Computed values

LaCu2BiO2Te2 (Cm) | r2SCAN | reciprocal of the direction-averaged inverse hole effective mass: 0.575 m0 | energy relative to the ordered P4mm structure: -7.356 meV/atom
CaTiO3 (P4mm) | PBEsol | theoretical density: 3.886 g/cm^3 | avg. NN distance rNN: 1.966 Å | lattice parameter a: 3.801 Å | c: 4.021 Å | average of the 12 shortest interatomic distances from the Ca site: 2.770 Å [expt.: CaTiO3 (perovskite, Pnma): density 4 g/cm³ (approximate)]
simple hexagonal Si (P6/mmm), started as Cmcm | PBEsol | density of electronic states g(E) within roughly 0.4 eV on either side of the Fermi level: 0.392 states/eV per atom | structural energy difference relative to the P6/mmm form: 2.29 meV/atom
Ag3Ni (P4/mmm) | PET-OMat-S (machine-learned potential) | G_VRH: 27.01 GPa | E_VRH: 74.64 GPa | C11: 146.2 GPa | C12: 67.22 GPa | C13: 101.8 GPa | C33: 113.6 GPa
VMoO2 (R-3m) | RPA@r²SCAN (remark: doubtful: it includes the strain energy of another functional's geometry) | formation energy per atom: -1.59 eV/atom
VCr2InB4 (Pmmm) | PBEsol+DMFT | largest persistent d-electron local moment in the paramagnet: 0.324 μB | largest instantaneous d-electron local moment: 1.951 μB | quasiparticle mass enhancement factor m*/mb: 1.323
Na4Ag2I5Cl (C2/m) | HSE12 | computed smallest direct gap: 3.906 eV
W2N3Cl3 (Pm) | r²SCAN+rVV10 | theoretical density: 6.392 g/cm^3 | avg. NN distance rNN: 2.064 Å | lattice parameter a: 5.042 Å | cell length b: 3.100 Å | c: 8.589 Å | ∠(a, c) of the conventional cell: 93.02 degrees
PdPt2AgO6 (Cmmm), +2.4% biaxial strain in the (001) plane | PET-MAD-S 1.6 (machine-learned potential) | cell volume per atom: 11.9 Å³ per atom
Ba2P2O5 (P4/mmm), lattice fixed to that of Ba2V2O5 | r²SCAN-L | density of electronic states g(E) within roughly 0.2 eV on either side of the Fermi level: 0.111 states/eV per atom
TaW5Mo4 (P4/mmm) | r²SCAN-L | reflectance (589 nm): 57.14 % | refractive index at 589 nm: 3.815 | imaginary part of the refractive index at 589 nm: 3.524 | refractive index at 193 nm: 1.060 | imaginary part of the refractive index at 193 nm: 3.175
1T-vanadium disulfide, P = 1.5 GPa | HSE06+D3(BJ) | computed bandgap energy: 0.00 eV
In7As5Sb2 (R3m) | PET-OMAD-S+D3(BJ) (machine-learned potential) (remark: without LO-TO splitting) | highest optical phonon frequency at Γ: 226 1/cm
C4H9NO4Se (Pc), P = 2 GPa | HSE06+D3 | lattice parameter a: 6.737 Å | cell length b: 4.785 Å | c: 11.81 Å | theoretical density: 2.092 g/cm^3 | avg. NN distance rNN: 1.151 Å | minimum first-shell coordination distance d_min of O: 1.039 Å
vanadium monoselenide (P6_3/mmc) | PBEsol+SOC (remark: not the ground state) | magnetic moment per atom: 1.29 μB per atom
C6H5FN2 (P-1), P = 4 GPa | rVV10 | cell volume per atom: 8.4 Å³ per atom
AlGaNb2O8 (Cm), +1% uniaxial strain along [001] | HSE06 | computed smallest direct gap: 5.378 eV
MgAl2GeO6 (R3) | r2SCAN | C33: 420.5 GPa | C44: 125.8 GPa | ν_VRH: 0.248 | longitudinal sound speed in the polycrystalline material: 9.491 km s⁻¹ | isotropic aggregate VS: 5.492 km s⁻¹ | Debye temperature from elastic constants: 871.9 K
TiNiCl6 (P-31m) | vdW-DF-cx | cell volume per atom: 21.8 Å³ per atom
Mn2FeGe3 (Cmmm) | PET-OMat-S (machine-learned potential) | softest optical mode frequency at q = 0 (negative if unstable): 138.2 1/cm
Pt2S2SeTe (P1), ordering with Cm symmetry, 54% of pairs unlike | LDA | density of electronic states g(E) within roughly 0.4 eV on either side of the Fermi level: 0.293 states/eV per atom
InAl3AsSb3 (P3m1) | PET-OMat-S (machine-learned potential) | softest optical mode frequency at q = 0 (negative if unstable): 37.68 1/cm
Kr (Fm-3m) | rVV10 | cell volume per atom: 42.0 Å³ per atom
Rb2VF4 (I4/mmm), up-up-down spin configuration | HSE06 | computed bandgap energy: 3.14 eV
Ca2AuZn2 (Immm) | MS-B86bl | density of electronic states g(E) within roughly 0.2 eV on either side of the Fermi level: 0.578 states/eV per atom
Pt2ZnGa2 (P-3m1) | HSE06 | C33: 285.3 GPa | C44: 42.19 GPa | ν_VRH: 0.346 | longitudinal sound speed in the polycrystalline material: 4.233 km s⁻¹ | isotropic aggregate VS: 2.053 km s⁻¹ | Debye temperature from elastic constants: 270.9 K
NaAg2GaCl6 (R3) | PBEsol | K0: 35 GPa
La2CoAg (P2_1/m), uniaxial ε_[010] = +1.5%, ε⊥ = 0 | PBEsol | computed bandgap energy: 0.00 eV
CuO2 (P42/mnm) | LDA | density of electronic states g(E) within roughly 0.2 eV on either side of the Fermi level: 0.976 states/eV per atom | structural energy difference relative to the Cmcm form: 11.21 meV/atom
Pb3Cd2S5 (I4/mmm) | HISS+SOC | computed smallest direct gap: 0.885 eV
K3CrO8 (I-42m) | LDA+U | highest spin moment of any atom: 1.224 μB
CuAgZnBr4 (P1), P1 order with 50% unlike pairs | PBEsol | formation energy per atom: -0.62 eV/atom